{"formula": "YAgAs", "sg": "P63/mmc", "case": "on the lattice of YPdAs", "xc": "DFT-PBEsol", "ρ_0λ along c [10⁻¹⁶ Ω m²]": 10.02}
{"formula": "In2ScTi5Ag4", "sg": "I4/mmm", "xc": "HISS", "magnetic moment per atom [μ_B/atom]": 0.8}
{"formula": "Sr3Ga2SnSi", "sg": "Imm2", "case": "+0.75% shear strain between [001] and [100]", "xc": "PET-OMAD-S (machine-learned potential)", "frequency of the lowest Γ-point optical mode (negative values denote imaginary frequencies) [cm⁻¹]": 46.77}
{"formula": "Hf2SnS3Se3", "sg": "R3", "xc": "DFT (LDA)", "mean atomic volume [Å3/atom]": 23}
{"formula": "PtNi3", "sg": "R-3m", "xc": "PBEsol+SOC", "magnetic moment per atom [μ_B/atom]": 0.6, "experiment": "Ni0.75Pt0.25 (alloy): saturation moment per atom 0.44 μB"}
{"formula": "YLuV2Se8", "sg": "I-4", "xc": "r2SCAN-L", "remark": "doubtful: the cell and its end members may not have kept one structure", "ΔE_mix vs. I41/a YVSe4 and I41/a LuVSe4 [meV/atom]": 0.320}
{"formula": "2H-YCuO2", "case": "+1% biaxial strain in the (0001) plane", "xc": "AM05", "ΔE vs. the undeformed cell [meV/atom]": 1.811, "average in-plane normal stress (+ tensile, − compressive) [GPa]": 1.893}
{"formula": "CaNi4AsP2", "sg": "P4/mmm", "xc": "DFT-PBEsol", "incompressibility [GPa]": 145}
{"formula": "TaHfV2N4", "sg": "Pmm2", "xc": "DFT-PBEsol", "calculated energy gap [eV]": 0.0}
{"formula": "plumbic chloride (PbCl4)", "sg": "I-42m", "case": "at 4.5 GPa", "xc": "r2SCAN+D3(BJ)", "remark": "without LO-TO splitting", "ω_max(Γ) [cm⁻¹]": 357}
{"formula": "TiIrGe", "sg": "F-43m", "xc": "PET-MAD-S 1.6 (machine-learned potential)", "mean atomic volume [Å3/atom]": 18}
{"formula": "MoGeP", "sg": "P4/nmm", "xc": "WC", "electronic DOS in a window of about ±0.2 eV centered on the Fermi energy [states/eV per atom]": 0.776}